[r2SCAN+rVV10] clean InN(0001)-2×2 with In adatoms, reaction NH2N(CH3)2(g) → NH2* + N(CH3)2* (dissociative adsorption; NH2 goes to the In rest atom and N(CH3)2 to the In adatom) at an adatom and the nearest rest atom (bare In and bare In), 1.30 nm² cell (remark: its electronic state is in doubt): R_N–In (product, shorter of two bonds formed) = 2.06 Å, d(N–In) in the product (longer of the two new bonds) = 2.20 Å